First-principles data

## a-InGaZnO4 (cooling rate 270 K/ps), Zn atom (neighbours O at 1.98, 2.01, 2.07, 2.23 and 2.28 Å; nearest metal Zn at 2.82 Å; 2.43 Å from the defect) at interstitial H (charge 0; as H on metal; nearest metals Zn at 1.8 Å, Ga at 2.3 Å, Zn at 2.4 Å, Ga at 2.5 Å and Ga at 3.3 Å)
LAK on r2SCAN geometries results
remark: a learned potential made the glass; the structure isn't a minimum in HSE06; this form is never the stable one in HSE06
net s spin on the atom (in its PAW sphere): -0.002 electrons
net p spin on the atom (in its PAW sphere): -0.002 electrons
net d spin on the atom (in its PAW sphere): 0.001 electrons

## otherwise H-covered Si(001)-2×1 with rebonded SB steps, reaction Br* + H* → HBr(g) (recombinative desorption) at two neighbouring rebonded atoms at a step's foot (Si-Br and Si-H), 4.73 nm² cell
rev-vdW-DF2//r2SCAN+rVV10 results
remark: not checked against measurements
reaction energy (to the separated products): 3.18 eV
reaction energy (to the adsorbed products, before desorption): 2.79 eV
desorption energy of the gaseous product: 0.39 eV

## amorphous SiO2 surface with an OH density of 4.1 nm⁻², reaction O-H* + HfCp2Cl2 → O-Hf(C5H5)2Cl* + HCl (HfCp2Cl2 = dichlorobis(cyclopentadienyl)hafnium), 1.45 nm² supercell
HSE06-D3(BJ)//r2SCAN+rVV10 results
remark: not checked against measurements; one patch of a glass that a learned potential made; the slab has a lower form
reaction energy (from the separated reactants to the adsorbed products): -0.53 eV
reaction energy (from the separated reactants to the separated products): -0.26 eV
desorption energy of the gaseous product: 0.27 eV

## elemental ruthenium in P63/mmc, freestanding 0.64-nm-thick (0001)-oriented thin film, 3 atomic planes, ordered array of 7.9 H adatoms per nm² on the upper surface
PBEsol on rescaled r2SCAN geometries results
density of states at the Fermi level (per atom of the conductor): 0.935 states/(eV atom)